Calculated properties

At the DFT-HSE06 level, Ac2SeTeH2 (space group P-3m1) shows an energy of formation of -1.58 eV per atom.
According to SevenNet-l3i5+D3(BJ) (machine-learned potential), Sn2SSe3 (space group Cm) (Cm order with 46% unlike pairs) has an energy of formation of -0.29 eV per atom.
At the RPA@r2SCAN level, NbSiC2 (space group R3m) shows an energy of formation of 0.12 eV per atom.
At the MS-PBEl level, GaPdMn2N (space group P4/mmm) (remark: not the ground state; doubtful: it relaxed to a cell whose proportions differ from the given one's by over 8%) shows an energy of formation of -0.21 eV per atom.
According to PET-OMat-S (machine-learned potential), Mg2Zn4Se5S (space group P1) has an energy of formation of -0.89 eV per atom.
At the r2SCAN+rVV10 level, Ca2Pd4AgSb3 (space group P-4m2) (remark: doubtful: it includes the strain energy of another functional's geometry) shows an energy of formation of -0.70 eV per atom.
According to DFT-r2SCAN, BaCo4InO7 (space group F-43m) has an energy of formation of -1.63 eV per atom.
According to PET-OMat-S (machine-learned potential), Cr2Ir (space group C2/m) has an energy of formation of -0.04 eV per atom.